First-principles data

DFT-r2SCAN predicts that TiNaCs2F6 [Fm-3m] has an E_f of -3.3 eV per atom. As measured, BaBr2 (Pnma) has a formation enthalpy of -750 kJ/mol. DFT-PBE predicts that barium dibromide [P-3m1] has an E_f of -2.2 eV per atom. DFT-r2SCAN gives MnCsHO [Ima2] an E_f of -1.1 eV per atom. DFT-r2SCAN predicts that barium thorium oxide [Imma] has an E_f of -3.6 eV per atom.